Simulation summary

Formula  Space group  Case  Functional  Remark  Calculated E<sub>g</sub> [eV]  expt.
NbVSb<sub>4</sub> (010) surface  Cm, No. 8  d<sub>slab</sub> = 3.6 Å  HSE06  -  0.00  -
Ag3Zn3Ga2  C2/m  (010) surface, 8.5 Å film  r2SCAN+SOC  -  0.00  -
pyrochlore Lu2Ge2O7  Fd-3m  -  PBEsol  doubtful: two programs disagree under PBEsol  3.25  -
CaS2C2O6F6  R-3  sheet, 1 layer  HSEsol  -  8.53  -
RaCd<sub>2</sub>P<sub>2</sub>  P-3m1, No. 164  -  BEEF-vdW  -  0.64  -
IrSnSe<sub>4</sub>  C2/m, No. 12  ultrathin sheet, 4 monolayers  r2SCAN+D3(BJ)  -  0.00  -
Pb<sub>2</sub>OF<sub>2</sub>  P4<sub>2</sub>/nmc, No. 137  -  LDA  -  2.86  -
Mg5Zn  P-6m2  (11-20) surface, 6.3 Å film  HSE06  -  0.00  -
BeCdSeTe  P3m1  -  evGW@r2SCAN  -  2.68  -
Cu<sub>2</sub>HgGeS<sub>2</sub>Te<sub>2</sub> (110) surface  Fmm2, No. 42  d<sub>slab</sub> = 5.8 Å  LDA  -  0.54  -
Mg<sub>4</sub>La<sub>2</sub>PtAg (110) surface  Amm2, No. 38  d<sub>slab</sub> = 9.7 Å  HSEsol  -  0.00  -
Y<sub>3</sub>Si (010) surface  Pnma, No. 62  d<sub>slab</sub> = 4.5 Å  HSE06  -  0.00  -
half-Heusler VRuSb  F-43m  -  HISS  -  1.37  -
Nb<sub>2</sub>Mo<sub>3</sub>Se<sub>10</sub>  Cm, No. 8  ultrathin sheet, 1-layer slab  rev-vdW-DF2  -  0.21  -
Sn2PtS5Se  Cm  -  HISS  -  2.17  -
Nb<sub>3</sub>B<sub>2</sub>  P4/mbm, No. 127  -  HISS  -  0.00  band gap = 0 eV (metallic, no gap)
SnGeSSe (100) surface  Pmmn, No. 59  d<sub>slab</sub> = 9.9 Å  HSE06  -  0.00  -
CmCl<sub>3</sub> (10-10) surface  P6<sub>3</sub>/m, No. 176  d<sub>slab</sub> = 6.4 Å  HSE06  -  5.50  -
orthorhombic ordered LaSe0.5S0.5Te2  Amm2  -  MS0  -  0.00  -
TiHf<sub>3</sub>Se<sub>8</sub>  P2/m, No. 10  -  rev-vdW-DF2  -  0.00  -
LaPSe (110) surface  Pnma, No. 62  d<sub>slab</sub> = 10.3 Å  HISS+SOC  -  1.30  -
SrCu<sub>2</sub>In<sub>5</sub> (001) surface  C2/m, No. 12  d<sub>slab</sub> = 12.1 Å  LDA  -  0.00  -
ZrNbMn<sub>2</sub> (110) surface  Fm-3m, No. 225  d<sub>slab</sub> = 8.7 Å  HSE06  -  0.00  -
Zr<sub>6</sub>InC (11-20) surface  R-3, No. 148  d<sub>slab</sub> = 12.8 Å  PBEsol  -  0.00  -